crystal, symmetry, case, method, remark, result
C15 TiCo2, Fd-3m, "lead at the titanium position (PbTi), 1 in every 8 substituted", LAK, doubtful: it includes the strain energy of another functional's geometry, substitutional energy 2.52 eV
Pb5Sn2S5Se2, Cm, "neutral selenium-on-sulfur antisite (SeS) (site 2 of 5), 42-atom supercell, referenced to the pure elements", DFT-r2SCAN, -, formation enthalpy 0.07 eV